{"compound": "CuIn₂", "space_group": "Amm2, no. 38", "system": "P = 0.5 GPa", "method": "PBEsol", "density of states N(E) averaged over approximately EF ± 0.2 eV [states/eV per atom]": 0.383}
{"compound": "GeV₃C₃Sn", "space_group": "Pmm2, no. 25", "system": "P = 6 GPa", "method": "r2SCAN", "density of states N(E) averaged over approximately EF ± 0.2 eV [states/eV per atom]": 0.447}
{"compound": "L10 MnGa", "space_group": "P4/mmm, no. 123", "system": "P = 9 GPa", "method": "PBE", "density of states N(E) averaged over approximately EF ± 0.2 eV [states/eV per atom]": 0.449, "average Fermi velocity [10⁵ m/s]": 5.368, "near-EF spin polarization [%]": -25.17, "maximum local spin moment [μ_B]": 2.377}
{"compound": "Fe₅Co₂Ni₃", "space_group": "P2/m, no. 10", "method": "PBEsol", "density of states N(E) averaged over approximately EF ± 0.2 eV [states/eV per atom]": 0.971, "near-EF spin polarization [%]": -40.43, "maximum local spin moment [μ_B]": 2.513}